Formula	Case	Theory	Remark	Initial-state Mo 3d binding-energy shift caused by the defect (one atom 1.8 Å from the defect's centre) [eV]	Initial-state Hf 4f binding-energy shift caused by the defect (one atom 2.1 Å from the defect's centre) [eV]	Initial-state Hf 4f binding-energy shift caused by the defect (one atom 2.2 Å from the defect's centre) [eV]	Initial-state O 1s binding-energy shift caused by the defect (one atom 2.4 Å from the defect's centre) [eV]	Initial-state O 1s binding-energy shift caused by the defect (one atom 2.6 Å from the defect's centre) [eV]	Initial-state O 1s binding-energy shift caused by the defect (one atom 2.8 Å from the defect's centre) [eV]
Mo(110)/monoclinic HfO₂(010)/Mo(110) with an excess of 5.6 O atoms nm⁻²	H on O's site (1.8 Å into the monoclinic HfO2(010) from the electrode's outer plane; nearest its centre are H at 0.0 Å, Mo at 1.8 Å and Hf at 2.1 Å) in a stack	PBEsol on r2SCAN geometries	atoms' shifts narrowly missed their lab check; one small model of the interface	-0.26	0.09	0.34	0.29	0.07	0.16